1. Sr₃V₂AsO₇ (Cm), intermediate pair: r²SCAN total spin moment ms of the cell 2 Bohr magnetons, maximum local spin moment 0.517 Bohr magnetons
2. Ca₂Rh₃AgO₈ (R3m), neutral Ca vacancy (VCa) (6-fold site), 56-atom supercell: HSE12s total spin moment ms of the cell 2 Bohr magnetons, maximum local spin moment 0.647 Bohr magnetons
3. Zr₂TiAl (Fm3̄m), Ta substitutional on Zr (TaZr), substituted fraction x = 1/16: r²SCAN (remark: doubtful) total spin moment ms of the cell 19.7 Bohr magnetons
4. trigonal Na₃InCl₆, Te substitutional on Cl (TeCl), substituted fraction x = 1/24: r2SCAN+rVV10 total spin moment ms of the cell 1 Bohr magnetons, maximum local spin moment 0.562 Bohr magnetons
5. ZnWO4 (P2/c), Ga substituting for W, 25% Ga: PBEsol total spin moment ms of the cell 2.995 Bohr magnetons, maximum local spin moment 0.627 Bohr magnetons
6. Cd₄Al₆O₁₂S (I4̄3m), neutral Cd vacancy (VCd), 46-atom supercell: PBEsol total spin moment ms of the cell 2 Bohr magnetons, maximum local spin moment 0.497 Bohr magnetons
7. Sr2AlNbO6 (Fm-3m), Ru substituting for Nb, 1 in 4: MS-PBEl total spin moment ms of the cell 3 Bohr magnetons, maximum local spin moment 1.926 Bohr magnetons
8. La₂Sn₂O₇ pyrochlore, Nd substitutional on La (NdLa), substituted fraction x = 1/8: r²SCAN total spin moment ms of the cell 3 Bohr magnetons, maximum local spin moment 2.880 Bohr magnetons
9. cubic GaP, Co substitutional on Ga (CoGa), substituted fraction x = 1/27: LDA (remark: doubtful) total spin moment ms of the cell 0.250 Bohr magnetons, maximum local spin moment 0.172 Bohr magnetons
10. AlAsSe₃ (C2/m), neutral Al vacancy (VAl), 30-atom supercell: LDA (remark: doubtful) total spin moment ms of the cell 0.002 Bohr magnetons, maximum local spin moment 0.000 Bohr magnetons
11. VB2F8 (C2/m), O substituting for F (site 3 of 3), 3.12% O: r2SCAN+D3(BJ) total spin moment ms of the cell 11 Bohr magnetons, maximum local spin moment 2.449 Bohr magnetons
12. 3C-AlN, Hf substitutional on Al (HfAl), doped with 3.7% hafnium: PBEsol (remark: doubtful) total spin moment ms of the cell 0.333 Bohr magnetons, maximum local spin moment 0.015 Bohr magnetons
13. Ba₂ThAg₂Se₅ (C2/m), La substitutional on Ba (LaBa), substituted fraction x = 1/6: HSE06 (remark: doubtful) total spin moment ms of the cell 0.500 Bohr magnetons, maximum local spin moment 0.095 Bohr magnetons
14. SrY₂Te₄ (P2/m), neutral Y vacancy (VY) (site 1 of 2), 28-atom supercell: DSH (remark: doubtful) total spin moment ms of the cell 1 Bohr magnetons, maximum local spin moment 0.143 Bohr magnetons
15. K2NiF4-type Ca2SiO4 (I4/mmm), Pd substituting for Ca, 10% Pd: PBEsol+SOC total spin moment ms of the cell 1.982 Bohr magnetons, maximum local spin moment 1.198 Bohr magnetons, largest orbital moment magnitude on any atom 0.224 Bohr magnetons
16. GaAlBN₃ (P2₁), neutral Ga vacancy (VGa), 36-atom supercell: r2SCAN+D4 (remark: doubtful: the cell isn't fully relaxed) total spin moment ms of the cell 3 Bohr magnetons, maximum local spin moment 0.514 Bohr magnetons
17. melilite-type Ba₂CuGe₂O₇, P substitutional on O (PO) (next to 2 Ge), substituted fraction x = 1/28: optB86b-vdW total spin moment ms of the cell 4.988 Bohr magnetons, maximum local spin moment 0.598 Bohr magnetons
18. α-Ga₂O₃, vanadium substitutional on Ga, substituted fraction x = 1/16: PBEsol+SOC total spin moment ms of the cell 2.001 Bohr magnetons, maximum local spin moment 1.800 Bohr magnetons, largest orbital moment magnitude on any atom 0.031 Bohr magnetons
19. InGa₅N₃As₃ (P3m1), Si substitutional on N (SiN) (site 1 of 3), substituted fraction x = 1/12: MS1 (remark: doubtful: the moment doesn't fit the electron count, so bands are partly filled on this k-mesh) total spin moment ms of the cell 0.877 Bohr magnetons, maximum local spin moment 0.089 Bohr magnetons
20. Cu₂BiO₄ (C2/c), Pb substitutional on Bi (PbBi), substituted fraction x = 1/4: HISS total spin moment ms of the cell 3 Bohr magnetons, maximum local spin moment 0.711 Bohr magnetons
21. Cs₂IrOCl₅ (Cmcm), Se substitutional on O (SeO), substituted fraction x = 1/4: PBEsol (remark: doubtful: two programs disagree under PBEsol) total spin moment ms of the cell 8 Bohr magnetons
22. ScIn4GaN6 (Cm), C substituting for N (site 5 of 6), 1 in 18: r2SCAN+rVV10 total spin moment ms of the cell 1 Bohr magnetons, maximum local spin moment 0.542 Bohr magnetons
23. MgCd2Zn3Te6 (Pmm2), neutral Zn vacancy (site 2 of 3), 24-atom cell: PBEsol (remark: doubtful) total spin moment ms of the cell 0.150 Bohr magnetons, maximum local spin moment 0.033 Bohr magnetons
24. BeO (P42/mnm), Fe substituting for Be, 1 in 16: r²SCAN total spin moment ms of the cell 4 Bohr magnetons, maximum local spin moment 3.523 Bohr magnetons, optical transition energy (median) 14.20 eV
25. K₂HgTe₂ (Ibam), Sb substitutional on Te (SbTe), substituted fraction x = 1/12: r2SCAN+rVV10 total spin moment ms of the cell 1 Bohr magnetons, maximum local spin moment 0.398 Bohr magnetons
26. Cu₂ZnSnS₄ (I4̄2m), Ru substitutional on Cu (RuCu), substituted fraction x = 1/8: MS0 total spin moment ms of the cell 2.927 Bohr magnetons, maximum local spin moment 1.835 Bohr magnetons
27. Co₂Ni₂InSb (P6̄m2), neutral In-on-Co antisite defect (InCo), 36-atom supercell: r²SCAN (remark: not the ground state; doubtful) total spin moment ms of the cell 17.23 Bohr magnetons
28. zircon-type YVO₄, Zn substitutional on vanadium (Zn_V), substituted fraction x = 1/8: LDA total spin moment ms of the cell 3 Bohr magnetons, maximum local spin moment 0.632 Bohr magnetons
29. YScGa2N4 (P2/m), neutral N vacancy (next to 3 Ga, 1 Sc and 2 Y), 32-atom cell: MS-B86bl total spin moment ms of the cell 0.999 Bohr magnetons, maximum local spin moment 0.165 Bohr magnetons
30. CsLiHgTe₂ (I4̄m2), Mn substitutional on Li (MnLi), substituted fraction x = 1/5: PBEsol (remark: doubtful: the moment doesn't fit the electron count, so bands are partly filled on this k-mesh) total spin moment ms of the cell 4.907 Bohr magnetons, maximum local spin moment 4.245 Bohr magnetons
31. BiGaO₃ (P2₁/c), Zn substitutional on Ga (ZnGa), substituted fraction x = 1/8: SOGGA total spin moment ms of the cell 1 Bohr magnetons, maximum local spin moment 0.169 Bohr magnetons
32. ZrSSe (P2/m), neutral S vacancy, 24-atom cell: r2SCAN+D3(BJ) (remark: doubtful: the moment doesn't fit the electron count, so bands are partly filled on this k-mesh) total spin moment ms of the cell 1.776 Bohr magnetons, maximum local spin moment 0.199 Bohr magnetons